First-principles data

clean W(110) surface, reaction Hf(MeCp)2Me2 → C14H19Hf* + H* (by C-H scission; Hf(MeCp)2Me2 = dimethylbis(methylcyclopentadienyl)hafnium) at a full inhibitor layer of aniline (bound by aniline → C6H6N* + ½ H2; 2.7 per nm²), less one molecule per cell,, A = 1.48 nm² per cell / r2SCAN+rVV10 (remark: not checked against measurements) / ETS relative to the separated reactants -0.62 eV / activation energy from the adsorbed state 0.57 eV / ΔE‡ shift of the TS level by the inhibitor (inhibited − uninhibited, best site on each) 1.98 eV / energy change of reaction from isolated reactants to adsorbed products -1.73 eV
TiN (100), bare, Co(CO)3(NO) adsorbed on a full inhibitor layer of butanethiol (bound by BuSH → C4H9S* + ½ H2; 5.6 per nm²), A = 1.78 nm² per cell / r2SCAN+rVV10 (remark: its electronic state is in doubt; the reference layer relaxed to a lower form) / closest C···H contact, C of the molecule to H of an inhibitor 2.74 angstrom / z-position of the precursor Co relative to the top heavy atom of the undisturbed layer 3.8 angstrom / Bader net charge of the adsorbate -0.01 e
clean Ru(0001) surface, reaction Hf(MeCp)2Me2 → C14H19Hf* + H* (by C-H scission; Hf(MeCp)2Me2 = dimethylbis(methylcyclopentadienyl)hafnium), surface cell area 1.57 nm², p = 10 Pa / transition-state theory on optB88-vdW//r2SCAN+rVV10 (remark: r2SCAN+rVV10 missed its lab check on sticking probabilities; a higher saddle may lie on the way; a lower path may exist; the adsorbed molecule has a nearly broken bond; with estimated vibrations) / Arrhenius activation energy of the reaction from the adsorbed state at 250 °C 0.30 eV / log10 of the rate constant from the adsorbed state in s⁻¹ at 250 °C 9.7
clean Cu(111) surface, Mo(C6H6)2 adsorbed, surface cell area 0.88 nm², p = 10 Pa / transition-state theory on rev-vdW-DF2//r2SCAN+rVV10 (remark: this method missed its lab check on desorption; a structure isn't fully relaxed) / common logarithm of the fraction of sites occupied by the intact molecule at equilibrium at 250 °C, disregarding reactions -4.0